First-principles data

| Formula | Space group | Case | Functional | Lattice parameter a [Å] | b lattice parameter [Å] | c-axis length [Å] | Doped-site bond distance d$_{avg}$, averaged over the 4 nearest neighbours [Å] | Volume change per atom [%] |
|---|---|---|---|---|---|---|---|---|
| BeZnTe2 | Cm | Cu substituting for Zn (site 2 of 2), 1 in 8 | r2SCAN meta-GGA | 13.77 | 4.116 | 7.223 | 2.561 | -0.974 |